Computed values

Within r2SCAN+SOC, AlCMo2 (R-3m) is found to have an E_form of -0.11 eV/atom.
RbAlPH (P63mc) was studied in DFT-PBEsol, where its E_form equals -0.48 eV/atom.
Ge4Hf4PdPt3 (P-43m) was studied in DFT-PBEsol, where its E_form equals -0.93 eV/atom.
SrPtAs2 (P2/m) was studied in DFT-r2SCAN, where its E_form equals -0.95 eV/atom.
Al2NiRh (Fm-3m) was studied in DFT-r2SCAN, where its E_form equals -0.86 eV/atom.
As measured, SrWO4 (I41/a) has a formation enthalpy of -1639.7 kJ/mol (tetragonal, 298 K). Within rSCAN, scheelite-type strontium tungsten oxide (remark: doubtful: it includes the strain energy of another functional's geometry) is found to have an E_form of -2.90 eV/atom.
Pt3S2Se2Te2 (Cm) was studied in DFT-HSE06 (remark: doubtful: it includes the strain energy of another functional's geometry), where its E_form equals -0.42 eV/atom.
CaGeBr4 (C2/m) was studied in r2SCAN+rVV10, where its E_form equals -1.63 eV/atom.
Within DFT-PBEsol, C2SiTi (P-4m2) is found to have an E_form of -0.05 eV/atom.
Within DFT-PBEsol, In2La (Fd-3m) is found to have an E_form of -0.54 eV/atom.
Within PET-OMAD-S (machine-learned potential), SeSnTe3Zn3 (R3m) is found to have an E_form of -0.22 eV/atom.
Within DFT-r2SCAN, P2SSe2 (Immm) is found to have an E_form of 0.16 eV/atom.
Within SCAN, Nb3Al5 (Fmm2) is found to have an E_form of -0.22 eV/atom.
Within DFT (LDA), Mn2Pt3 (I4/mmm) (remark: not the ground state; doubtful: it relaxed to a cell whose proportions differ from the given one's by over 8%) is found to have an E_form of -0.11 eV/atom.
Within WC, In2SSn (I-42d) (remark: doubtful: it includes the strain energy of another functional's geometry) is found to have an E_form of -0.19 eV/atom.
Ge7PbY4 (Cm) was studied in MACE-MPA-0 (machine-learned potential), where its E_form equals -0.54 eV/atom.